Calculated properties

## AgHg₃Ti₃NbO₁₂ (R-3)
Meep, on r2SCAN with the gap of HSE06 results
flat-lens zone efficiency at λ = 532 nm: 66 %